MEAM (force field) gives NiCu$_{2}$ [I4/mmm] (+1.6% biaxial strain in (001), no Poisson relaxation) a total energy per atom referenced to zero strain of 5.845 meV atom⁻¹ and an average in-plane stress (tensile positive) of 4.892 GPa.
GGA-PBE gives Na$_{2}$In$_{2}$GeS$_{6}$ [Cc] (+0.75% uniaxial deformation along [100]) a total energy per atom referenced to zero strain of 0.069 meV atom⁻¹ and a uniaxial tensile stress (negative in compression) of 0.151 GPa.
CHGNet 0.3.0 (machine-learned potential) predicts that GaFeO$_{3}$ [R32] (ε$_{biax}$ = -1.2% in the (11-20) plane) (remark: not the ground state) has a total energy per atom referenced to zero strain of 1.931 meV atom⁻¹ and an average in-plane stress (tensile positive) of -2.490 GPa.
SevenNet-0+D3(BJ) (machine-learned potential) gives MoSSe [P-6m2] (+1.5% biaxial strain in the (0001) plane) a total energy per atom referenced to zero strain of 6.105 meV atom⁻¹ and an average in-plane stress (tensile positive) of 3.458 GPa.
GGA-PBEsol predicts that a sheet of zirconium disulphide (both in-plane lattice constants changed by -1%) has a total energy per atom referenced to zero strain of 2.426 meV atom⁻¹ and a mean in-plane 2D stress (positive = tensile) of -0.978 N/m.
rSCAN gives ScAlN$_{2}$ [P4/mmm] (+2% uniaxial deformation along [100]) a total energy per atom referenced to zero strain of 5.368 meV atom⁻¹ and a uniaxial tensile stress (negative in compression) of 8.579 GPa.
MACE-MPA-0 (machine-learned potential) predicts that Pd$_{2}$Ni$_{2}$GeSi$_{3}$ [Pm] (-0.75% uniaxial deformation along [001]) has a total energy per atom referenced to zero strain of 0.300 meV atom⁻¹ and a uniaxial tensile stress (negative in compression) of -0.930 GPa.
PET-OMat-S+D3(BJ) (machine-learned potential) gives RuNiGe2 [Pmn21] (-3% biaxial strain in the (010) plane, other dimensions held) a total energy per atom referenced to zero strain of 29.28 meV atom⁻¹ and an average in-plane stress (tensile positive) of -12.12 GPa.
MACE-MPA-0 (machine-learned potential) gives Mg$_{4}$SnSiO$_{8}$ [P3m1] (+1.5% strain along [0001], no Poisson relaxation) a total energy per atom referenced to zero strain of 2.215 meV atom⁻¹ and a uniaxial tensile stress (negative in compression) of 4.004 GPa.
MEAM (force field) gives Co$_{15}$Al$_{4}$ [P4/mmm] (ε$_{biax}$ = -3% in the (001) plane) a total energy per atom referenced to zero strain of 20.66 meV atom⁻¹ and an average in-plane stress (tensile positive) of -9.425 GPa.
MEAM (force field) gives Pd3Ni5 [P2/m] (+2.25% shear strain between [100] and [010]) a total energy per atom referenced to zero strain of 1.593 meV atom⁻¹ and a shearing stress of 1.796 GPa.
GFN1-xTB (tight binding) predicts that B$_{4}$P$_{2}$AsSb [Pmm2] (-1% uniaxial deformation along [001]) has a total energy per atom referenced to zero strain of 0.917 meV atom⁻¹ and a uniaxial tensile stress (negative in compression) of -2.210 GPa.
r2SCAN+SOC predicts that CuAu-ordered Ga$_{2}$AsSb [P-4m2] (ε$_{biax}$ = -1.2% in the (001) plane) has a total energy per atom referenced to zero strain of 2.503 meV atom⁻¹ and an average in-plane stress (tensile positive) of -1.320 GPa.
GGA-PBE predicts that Ti3VSi2Ge2 [Pmmm] (-0.8% biaxial strain in the (001) plane) has a total energy per atom referenced to zero strain of 0.847 meV atom⁻¹ and an average in-plane stress (tensile positive) of -1.093 GPa.
SevenNet-l3i5 (machine-learned potential) predicts that Ti$_{3}$Ni$_{3}$Ga$_{2}$B [Amm2] (ε$_{biax}$ = +1% in the (001) plane) (remark: doubtful: it relaxed to a cell whose proportions differ from the given one's by over 8%) has a total energy per atom referenced to zero strain of 1.296 meV atom⁻¹ and an average in-plane stress (tensile positive) of 1.561 GPa.
GGA-PBEsol gives strontium tin oxide [Imma] (ε$_{biax}$ = -1.5% in the (001) plane) a total energy per atom referenced to zero strain of 5.549 meV atom⁻¹ and an average in-plane stress (tensile positive) of -4.301 GPa.
PET-OMat-S (machine-learned potential) gives NaLi$_{2}$Sc$_{3}$N$_{3}$Cl$_{3}$ [Cm] (ε$_{biax}$ = +1.2% in the (010) plane) a total energy per atom referenced to zero strain of 1.577 meV atom⁻¹ and an average in-plane stress (tensile positive) of 1.371 GPa.
EAM (force field) gives Fe$_{2}$PtNi [Cmmm] (ε$_{biax}$ = -2% in the (010) plane) a total energy per atom referenced to zero strain of 3.780 meV atom⁻¹ and an average in-plane stress (tensile positive) of -2.738 GPa.
GGA-PBEsol gives W2MoO9 [Cmmm] (-1.2% uniaxial strain along [010]) a total energy per atom referenced to zero strain of 2.588 meV atom⁻¹ and a uniaxial tensile stress (negative in compression) of -4.297 GPa.
MACE-MPA-0+D3(BJ) (machine-learned potential) predicts that Zn$_{2}$NBr [Pnma] (ε$_{biax}$ = -1.2% in the (100) plane) has a total energy per atom referenced to zero strain of 1.441 meV atom⁻¹ and an average in-plane stress (tensile positive) of -1.081 GPa.
Stillinger-Weber (force field) predicts that a sheet of Mo3WS8 (+3.2% biaxial strain in its plane) has a total energy per atom referenced to zero strain of 22.81 meV atom⁻¹ and a mean in-plane 2D stress (positive = tensile) of 3.740 N/m.
SevenNet-0 (machine-learned potential) gives tungsten monophosphide [I4$_{1}$md] (+2% uniaxial deformation along [100]) a total energy per atom referenced to zero strain of 1.307 meV atom⁻¹ and a uniaxial tensile stress (negative in compression) of 1.433 GPa.
MACE-MPA-0 (machine-learned potential) gives hafnium zirconate [C2/m] (ε$_{biax}$ = +1% in the (010) plane) a total energy per atom referenced to zero strain of 2.475 meV atom⁻¹ and an average in-plane stress (tensile positive) of 3.510 GPa.
GGA-PBEsol gives SnSiO$_{4}$ [Pc] (ε$_{biax}$ = -1% in the (001) plane) a total energy per atom referenced to zero strain of 0.599 meV atom⁻¹ and an average in-plane stress (tensile positive) of -0.676 GPa.
SevenNet-0+D3(BJ) (machine-learned potential) predicts that Bi4O4Cl3Br [Amm2] (+1.5% biaxial strain in the (001) plane) has a total energy per atom referenced to zero strain of 3.243 meV atom⁻¹ and an average in-plane stress (tensile positive) of 1.798 GPa.
GFN1-xTB (tight binding) predicts that NbTi$_{3}$C$_{4}$ [Pmmm] (ε$_{biax}$ = -1.2% in the (001) plane) has a total energy per atom referenced to zero strain of 4.294 meV atom⁻¹ and an average in-plane stress (tensile positive) of -6.372 GPa.
optB88-vdW gives tungsten(IV) sulfide [P6$_{3}$/mmc] (ε$_{biax}$ = +2.4% in the (0001) plane) a total energy per atom referenced to zero strain of 18.44 meV atom⁻¹ and an average in-plane stress (tensile positive) of 6.424 GPa.
LDA gives AuTeI [P2$_{1}$/c] (ε$_{biax}$ = -3% in the (010) plane) (remark: doubtful: it includes the strain energy of another functional's geometry) a total energy per atom referenced to zero strain of -0.230 meV atom⁻¹.
MACE-MPA-0 (machine-learned potential) predicts that SnSi$_{5}$C$_{2}$ [Cm] (ε$_{biax}$ = +3% in the (001) plane) has a total energy per atom referenced to zero strain of 12.78 meV atom⁻¹ and an average in-plane stress (tensile positive) of 4.104 GPa.
GGA-PBE predicts that cubic barium difluoride (ε$_{biax}$ = -3% in the (110) plane) (remark: doubtful) has a total energy per atom referenced to zero strain of 12.02 meV atom⁻¹.
PET-OMat-S (machine-learned potential) gives zirconium titanate [I-4m2] (ε$_{biax}$ = +1% in the (001) plane) a total energy per atom referenced to zero strain of 2.123 meV atom⁻¹ and an average in-plane stress (tensile positive) of 2.575 GPa.
MEAM (force field) gives PdNi [P-6m2] (ε$_{biax}$ = +2.25% in the (10-10) plane) a total energy per atom referenced to zero strain of 11.20 meV atom⁻¹ and an average in-plane stress (tensile positive) of 5.797 GPa.